First-principles data

1. a free-standing (111) film of 6 cation layers cut from polar orthorhombic (Pca21) ZrO2, polar axis c, with 1 × (OH⁻ added on the positive face and H⁺ added on the negative face), doped with 2 La for Zr and 1 O vacancy per 46 Å² cell, dopants in the outermost cation layer at the polarization's negative face: r2SCAN on r2SCAN+rVV10 geometries (remark: not checked against measurements; includes a lasting rearrangement of the host; sensitive to the arrangement of H) change in the vacuum level difference across the slab relative to the undoped slab (positively polarised face minus negatively polarised face) 0.59 eV